DFT results

Lu3Li2Si3 (space group Cmcm) by DFT (r2SCAN) => density 6.80 g/cm³, energy above competing phases 83 meV/atom, cohesive energy 4.37 eV/atom, states at Fermi level 0.25 per eV per atom
AuPd2Ni2 (space group P-3m1) by DFT (r2SCAN) => density 12.37 g/cm³, energy above competing phases 127 meV/atom, cohesive energy 4.11 eV/atom, states at Fermi level 0.48 per eV per atom